Computed values

| compound | system | functional | remark | initial-state Si 2p binding-energy shift caused by the defect (one atom 3.0 Å from the defect's centre) [eV] | initial-state O 1s binding-energy shift caused by the defect (one atom 3.2 Å from the defect's centre, the lower in value of 2 sorts there) [eV] | initial-state O 1s binding-energy shift caused by the defect (one atom 3.2 Å from the defect's centre, the higher in value of 2 sorts there) [eV] | initial-state Si 2p binding-energy shift caused by the defect (one atom 3.4 Å from the defect's centre) [eV] | initial-state Si 2p binding-energy shift caused by the defect (one atom 3.5 Å from the defect's centre, the lower in value of 2 sorts there) [eV] | initial-state Si 2p binding-energy shift caused by the defect (one atom 3.5 Å from the defect's centre, the higher in value of 2 sorts there) [eV] |
|---|---|---|---|---|---|---|---|---|---|
| 4H-SiC/SiO2 heterostructure formed on the polar faces (model no. 4) | regular C-C bond with added F (charge -1; 0.2 Å into the 4H-SiC from the interface at the Si face (0001) of 4H-SiC; nearest its centre are H at 0.7 Å, C at 0.9 Å and C at 1.7 Å) in a stack | PBEsol on HSE06 geometries | atoms' shifts narrowly missed their lab check; one small model of the interface; the passivant doesn't stay bonded at the defect | -0.24 | -1.50 | -0.31 | -0.32 | -0.96 | -0.23 |